DFT results

According to vdW-DF3-opt2, C5 Ta2 W3 (P-6m2, #187) has a DOS within ~0.4 eV of E_F of 0.423 states/eV per atom.